Computed values

- ScFeBC (space group P4/nmm): r²SCAN + spin-orbit coupling Sc orbital moment for magnetization along the c axis -0.001 Bohr magnetons, Fe orbital moment for magnetization along the c axis 0.039 Bohr magnetons, m_orb(Sc) for M ∥ a -0.003 Bohr magnetons, m_orb(Fe) for M ∥ a 0.055 Bohr magnetons
- LiLaP4O12 (space group C2/c), electron transport: HSE06 + spin-orbit coupling Seebeck coefficient at room temperature and a carrier concentration of 1e+18 cm⁻³ -415 μV K⁻¹, Seebeck coefficient at room temperature and a carrier concentration of 1e+19 cm⁻³ -223 μV K⁻¹, Seebeck coefficient at room temperature and a carrier concentration of 1e+20 cm⁻³ -74 μV K⁻¹, Seebeck coefficient at room temperature and a carrier concentration of 1e+21 cm⁻³ -2 μV K⁻¹
- 1L-MoS2 on an IrTe2 electrode: r²SCAN+rVV10 unrelaxed interfacial cleavage energy 0.342 J m-2, monolayer–substrate separation 3.306 Å, VL shift on addition of the two-dimensional layer -0.005 eV
- SnSb3(PO4)4 (space group Pm): r2SCAN meta-GGA m*_h,b 2.2 m_e, m_h at 17° to [100] 37 m_e
- LiFeP2O7 (space group P21): r²SCAN + spin-orbit coupling magnetocrystalline anisotropy K 0.031 MJ/m³, MCA energy 0.025 meV per magnetic atom
- HgVSbCl6 (space group P312): r²SCAN+U+rVV10 electric field gradient V_zz at Hg -2.21 ×10²¹ V/m², EFG asymmetry parameter η at the Hg site 0.00, magnitude of C_Q(Hg) 20.7 MHz, highest-frequency Hg NQR line 10.3 MHz
- CaIr4Si2 (space group P42/mnm), 193Ir Mössbauer spectrum: r2SCAN meta-GGA Ir quadrupole splitting -2.45 mm/s, electric field gradient V_zz at Ir -15.9 ×10²¹ V/m², EFG asymmetry parameter η at the Ir site 0.13
- 1L-PbI2 on a Pd(110) electrode: r²SCAN+rVV10 with HSE06 band edges (remark: the sheet didn't stay whole; this method failed a lab check: a barrier's change between two contacts, against spectra) E_c − E_F at the interface 0.538 eV